First-principles data

amorphous oxide with a metal composition of In:Ga:Zn = 5:1:3, O atom (bonded to 2 In and 1 Ga; to 2 In, 1 Ga and 1 Zn without the defect; 1.57 Å from the defect) at interstitial H (charge +1; as a hydroxyl; nearest metals Zn at 2.2 Å, Ga at 2.5 Å, In at 2.7 Å, In at 2.7 Å and In at 2.7 Å) by HSE06 on r²SCAN geometries (remark: such values missed their lab check; a learned potential made the glass; the structure isn't a minimum in HSE06) → oxygen-17 quadrupolar coupling C_Q 3.81 MHz
amorphous InGaZnO4 of low density (5.24 g/cm³), O atom (bonded to 1 In, 1 Ga and 2 Zn; to 1 In, 1 Ga and 1 Zn without the defect; 2.79 Å from the defect) at an O vacancy (charge +2; the missing O was bonded to 1 In, 1 Ga and 1 Zn; nearest metals In at 1.8 Å, Zn at 2.1 Å, Ga at 2.5 Å, Zn at 2.8 Å and Zn at 3.1 Å) by r2SCAN (remark: such values missed their lab check; a learned potential made the glass; includes a lasting rearrangement of the glass) → oxygen-17 quadrupolar coupling C_Q -2.69 MHz, asymmetry parameter of the nuclear quadrupole interaction 0.39
amorphous oxide with a metal composition of In:Ga:Zn = 1:1:2, O atom (bonded to 1 In and 2 Ga at 1.84 to 2.05 Å), defect-free, quenched sample 1 by HSE06 on r²SCAN geometries (remark: such values missed their lab check; a learned potential made the glass) → oxygen-17 quadrupolar coupling C_Q 6.06 MHz
amorphous Ga2O3, O atom (bonded to 3 Ga; 2.50 Å from the defect) (the lower in coupling of 2 such) at interstitial H (charge -1; as H on metal; nearest metals Ga at 1.5 Å, Ga at 1.9 Å, Ga at 2.9 Å, Ga at 3.2 Å and Ga at 3.3 Å) by LAK on r²SCAN geometries (remark: such values missed their lab check; a learned potential made the glass; usually not the lowest form at this charge) → oxygen-17 quadrupolar coupling C_Q 5.56 MHz
amorphous oxide with a metal composition of In:Ga:Zn = 3:1:1, O atom (bonded to 4 In; 3.16 Å from the defect) at an O vacancy (charge 0; the missing O was bonded to 3 In and 1 Ga; nearest metals Ga at 1.6 Å, In at 1.8 Å, In at 2.4 Å, In at 2.7 Å and In at 3.4 Å) by r2SCAN (remark: such values missed their lab check; a learned potential made the glass) → oxygen-17 quadrupolar coupling C_Q 1.64 MHz, asymmetry parameter of the nuclear quadrupole interaction 0.47
amorphous In-Ga-Zn oxide (In:Ga:Zn = 1:3:2), O atom (bonded to 1 In and 2 Ga at 1.79 to 2.04 Å), defect-free, quenched sample 5 by r2SCAN (remark: such values missed their lab check; a learned potential made the glass) → oxygen-17 quadrupolar coupling C_Q 4.41 MHz, asymmetry parameter of the nuclear quadrupole interaction 0.24
amorphous In-Ga-Zn oxide (In:Ga:Zn = 2:1:2), O atom (neighbours Zn at 1.94 Å (which has 3 O), In at 2.13 Å (4 O), In at 2.16 Å (5 O), In at 2.37 Å (5 O); 2.38 Å from the defect) at an O vacancy holding one H (charge +1; as H on metal; the missing O was bonded to 3 In and 1 Zn; nearest metals Zn at 1.8 Å, In at 2.2 Å, In at 2.4 Å, In at 2.6 Å and In at 3.2 Å) by r2SCAN (remark: such values missed their lab check; a learned potential made the glass; the sign means little, as η is near 1) → oxygen-17 quadrupolar coupling C_Q 1.54 MHz, asymmetry parameter of the nuclear quadrupole interaction 0.85
amorphous oxide with a metal composition of In:Ga:Zn = 4:1:1, O atom (bonded to 3 In at 2.04 to 2.08 Å), defect-free, quenched sample 1 by r2SCAN (remark: such values missed their lab check; a learned potential made the glass) → oxygen-17 quadrupolar coupling C_Q 4.94 MHz, asymmetry parameter of the nuclear quadrupole interaction 0.48